- a-SiO₂ with a surface OH coverage of 4.1 per nm², reaction Ru(tmm)(CO)3 → Ru(tmm)(CO)2* + CO (Ru(tmm)(CO)3 = tricarbonyl(trimethylenemethane)ruthenium), cell footprint 1.45 nm², gas pressure set to 10 Pa: transition-state theory on HSE06-D3(BJ)//r2SCAN+rVV10 (remark: r2SCAN+rVV10 missed its lab check on sticking probabilities; one patch of a glass that a learned potential made; the adsorbed and transition states count from slightly different forms of the surface; the saddle may be that of another motion; the slab has a lower form; with estimated vibrations) log10 of the rate constant of the reaction from the adsorbed state in s⁻¹ (250 °C) -5.5
- (0001) surface of β-Si₃N₄ with 6.0 OH and 6.0 NH groups per square nanometre, reaction N-H* + butanal → N-(butanal·H)*, cell footprint 1.50 nm², gas pressure set to 10 Pa: transition-state theory on ωB97M-V//r2SCAN+rVV10 (remark: r2SCAN+rVV10 missed its lab check on sticking probabilities; a lower path may exist; the slab has a lower form; with estimated vibrations) log10 of the rate constant of the reaction from the adsorbed state in s⁻¹ (250 °C) -13.4
- a-HfO₂ with a surface OH coverage of 6.7 per nm², reaction O-[C4H12NSi]* + Hf(MeCp)2Me(OMe) → O-Hf(MeCp)2(OMe)* + [C4H12NSi]Me (Hf(MeCp)2Me(OMe) = methoxo(methyl)bis(methylcyclopentadienyl)hafnium) at a full inhibitor layer of bis(dimethylamino)dimethylsilane (bound by SiMe2(NMe2)2 + H* → SiC4H12N* + C2H7N; 1.7 per nm²), cell footprint 1.19 nm², gas pressure set to 10 Pa: transition-state theory on ωB97M-V//r2SCAN+rVV10 (remark: not checked against measurements; from a constrained structure, not a true saddle; one patch of a glass that a learned potential made; other bonds change too; with estimated vibrations) log10 of the rate constant of the reaction from the adsorbed state in s⁻¹ (250 °C) -27.5
- bare Ru(0001), reaction Hf(NMe2)4 → Hf(NMe2)3* + NMe2* (Hf(NMe2)4 = tetrakis(dimethylamido)hafnium) at a full inhibitor layer of HCOOH (bound by HCOOH → CHO2* + ½ H2; 7.6 per nm²), 1.57 nm² cell, gas at 10 Pa: transition-state theory on optB88-vdW//r2SCAN+rVV10 (remark: not checked against measurements; from a constrained structure, not a true saddle; the inhibitors move aside, over an unknown barrier; with estimated vibrations) log10 of the rate constant of the reaction from the adsorbed state in s⁻¹ (250 °C) -39.1
- a-Al₂O₃ with a surface OH coverage of 7.2 per nm², reaction Mo(CO)6 → Mo(CO)5* + CO at a full inhibitor layer of hexanethiol (bound by HexSH + OH* → C6H13S* + H2O; 4.5 per nm²), cell footprint 1.11 nm², gas pressure set to 10 Pa: transition-state theory on rev-vdW-DF2//r2SCAN+rVV10 (remark: not checked against measurements; from a constrained structure, not a true saddle; one patch of a glass that a learned potential made; the slab has a lower form; with estimated vibrations) log10 of the rate constant of the reaction from the adsorbed state in s⁻¹ (250 °C) -38.2
- bare W(110), reaction TaCl5 → TaCl4* + Cl* at a full inhibitor layer of butanethiol (bound by BuSH → C4H9* + S* + ½ H2; 2.7 per nm²), 1.48 nm² cell, gas at 10 Pa: transition-state theory on rev-vdW-DF2//r2SCAN+rVV10 (remark: not checked against measurements; from a constrained structure, not a true saddle; the inhibitors move aside, over an unknown barrier; the top may be a constrained point on the way into the layer; with estimated vibrations) log10 of the rate constant of the reaction from the adsorbed state in s⁻¹ (400 °C) 8.7